A Ga atom (bonded to 4 O and 1 H; to 4 O without the defect; 1.96 Å from the defect) at interstitial H (charge -1; as H on metal; nearest metals Zn at 1.6 Å, Ga at 2.0 Å, Zn at 3.0 Å, Zn at 3.1 Å and In at 3.2 Å) in a-InGaZnO4 (low density, 5.53 g/cc) was studied in LAK on r2SCAN geometries (remark: such values missed their lab check; a learned potential made the glass; usually not the lowest form at this charge), where its ⁷¹Ga quadrupole coupling constant (C_Q) equals -23.6 MHz.